{"formula": "SrBiSbSnO6", "sg": "R3, #146", "xc": "MACE-MPA-0 (machine-learned potential)", "remark": "doubtful: the cell and its end members may not have kept one structure", "mixing enthalpy with respect to R3 SrBi2SnO6 and R3 SrSb2SnO6 [meV/atom]": 38.26}